Calculated properties

H-Ge(111) surface with each top Ge atom singly terminated, etch step (*Ge)GeF3 → *GeF + GeF2(g) (GeF2 leaving; once the site has reacted with 2 HF), lateral cell size: 1.25 nm² by transition-state theory on r2SCAN+rVV10 (remark: this method missed its lab check on barriers) => log (base 10) of the elementary rate constant for barrier crossing, in 1/s, at a temperature of 25 °C -4.7, log (base 10) of the elementary rate constant for barrier crossing, in 1/s, at a temperature of 250 °C 3.3, log (base 10) of the elementary rate constant for barrier crossing, in 1/s, at a temperature of 600 °C 7.5
α-cristobalite SiO2(101) with 4.9 single silanols per nm², reaction B-O-H* + SiCl4 → B-O-SiCl3* + HCl (next cycle's ligand exchange; following O-H* + BCl3 → O-BCl2* + HCl and then O-BCl2* + H2O → O-BCl(OH)* + HCl and then O-BCl(OH)* + H2O → O-B(OH)2* + HCl; the grafted B is bonded to one O of the surface), 1.63 nm² cell by transition-state theory on rev-vdW-DF2//r2SCAN+rVV10 (remark: r2SCAN+rVV10 missed its lab check on barriers) => log10 surface reaction rate constant (s⁻¹, from the adsorbed state, 300 °C) 2.8, log10 surface reaction rate constant (s⁻¹, from the adsorbed state, 400 °C) 4.1
H-covered Si(001)-2×1, reaction SiCl4(g) + H* → SiCl3* + HCl(g) (exchange with a surface group; the two bonds swap partners) at a surface Si atom, 2.36 nm² cell by transition-state theory on rev-vdW-DF2//r2SCAN+rVV10 (remark: not checked against measurements; another reaction may be faster) => log10 k$_{ads}$→TS (k in s⁻¹) at 800 °C 4.5
β-Si3N4(10-10) with 4.5 NH2 and 4.5 NH per nm², etch step (*N)2SiF2 + HF(g) + H2O(g) → (*N)SiF3 + *NH + H2O(g) (HF breaking the Si-N back bond, with H2O as the proton's relay; once the site has reacted with 1 HF), 1.32 nm² cell by transition-state theory on HSE06-D3(BJ)//r2SCAN+rVV10 (remark: r2SCAN+rVV10 missed its lab check on barriers; a lower path may exist) => log10 of the elementary-step rate constant in s⁻¹ from the adsorbed state at T = 25 °C -25.9, log10 of the elementary-step rate constant in s⁻¹ from the adsorbed state at T = 250 °C -9.3, log10 of the elementary-step rate constant in s⁻¹ from the adsorbed state at T = 600 °C -0.4
hydroxylated α-Al$_{2}$O$_{3}$(0001) (15.3 bridging OH nm⁻²), reaction O-GaEt2* + H2O → O-GaEt(OH)* + C2H6 (co-reactant's ligand exchange; following O-H* + GaEt3 → O-GaEt2* + C2H6; the grafted Ga is bonded to one O and one OH of the surface), computational cell spanning 1.37 nm^2 by transition-state theory on rev-vdW-DF2//r2SCAN+rVV10 (remark: r2SCAN+rVV10 missed its lab check on barriers) => log10 surface reaction rate constant (s⁻¹, from the adsorbed state, 300 °C) 5.0, log10 surface reaction rate constant (s⁻¹, from the adsorbed state, 400 °C) 6.3
hydroxylated hexagonal La$_{2}$O$_{3}$(0001) at a coverage of 10.0 OH per nm², reaction O-H* + O-AlMeCl* → (O)2AlCl* + CH4 (later ligand exchange; following O-H* + AlMe2Cl → O-AlMeCl* + CH4; the grafted Al is bonded to one O and one OH of the surface), 1.20 nm² simulation cell by transition-state theory on rev-vdW-DF2//r2SCAN+rVV10 (remark: r2SCAN+rVV10 missed its lab check on barriers) => log10 of k in 1/s for the activated step at a temperature of 100 °C -9.5, log10 of k in 1/s for the activated step at a temperature of 200 °C -4.7, log10 of k in 1/s for the activated step at a temperature of 300 °C -1.7, log10 of k in 1/s for the activated step at a temperature of 400 °C 0.5
GaAs(100)-(2×2) terminated by As dimers each carrying one H, etch step *Ga + *AsH + HF(g) + H2O(g) → *Ga-F + *AsH-H + H2O(g) (HF splitting its H-F bond over Ga and AsH, with H2O as the proton's relay), in-plane supercell area: 1.28 nm2 by transition-state theory on HSE06-D3(BJ)//r2SCAN+rVV10 (remark: not checked against measurements) => log10 k$_{ads}$→TS (s⁻¹) at 25 °C, adsorbed state as reactant -7.2, log10 k$_{ads}$→TS (s⁻¹) at 250 °C, adsorbed state as reactant 0.7, log10 k$_{ads}$→TS (s⁻¹) at 600 °C, adsorbed state as reactant 4.9
zinc-blende ZnS(110) with 1 ML H$_{2}$S relative to surface Zn, 1/3 ML of it dissociated into SH and H, reaction S-H* + TiCl4 → S-TiCl3* + HCl (first ligand exchange), 1.22 nm² simulation cell by transition-state theory on HSE06-D3(BJ)//r2SCAN+rVV10 (remark: r2SCAN+rVV10 missed its lab check on barriers; the reference surface relaxed to a lower form) => log10 k$_{ads}$→TS (k in s⁻¹) at 300 °C 6.0, log10 k$_{ads}$→TS (k in s⁻¹) at 400 °C 6.9
Si0.5Ge0.5(100)-(2×1), with one H on each dimer atom, reaction Si-H* + Si2Cl6 → Si-Si(SiCl3)Cl2* + HCl (ligand exchange on a hydrogen-ended surface; SiCl3 = trichlorosilyl), 1.22 nm² cell by transition-state theory on ωB97M-V//r2SCAN+rVV10 (remark: not checked against measurements; one random arrangement of the alloy) => log10 k$_{ads}$→TS (k in s⁻¹) at 300 °C -4.5, log10 k$_{ads}$→TS (k in s⁻¹) at 400 °C -1.8